Computed values

crystal	system	method	remark	ΔE_sub [eV]
α-strontium metasilicate	substitutional S on the O site (site 4 of 5), substituted fraction x = 1/18	BEEF-vdW	doubtful: it includes the strain energy of another functional's geometry	3.11